{"formula": "Ce2I3Cl2", "sg": "C2/m", "xc": "r2SCAN+U shifted to the HSE06 gap", "calculated absorption edge offset above E_g [eV]": 0.01, "direct absorption onset at α = 10 μm⁻¹ [eV]": 0.98, "589 nm absorption coefficient due to k-conserving transitions [per μm]": 1.5, "ideal solar cell efficiency η (thickness L = 0.5 μm, direct absorption) [%]": 26.3}
{"formula": "Nd3Te4", "sg": "I-43d", "xc": "r2SCAN+rVV10", "total DOS at the Fermi energy calculated with SOC [per eV per atom]": 0.67}
{"formula": "Ba4AsI2Cl", "sg": "P2/m", "xc": "r2SCAN+rVV10", "volume per atom [Å^3/atom]": 38.2}
{"formula": "Li4MnFe3B4O12", "sg": "P1", "xc": "r2SCAN+U", "magnetic moment [μB per atom]": 0.00}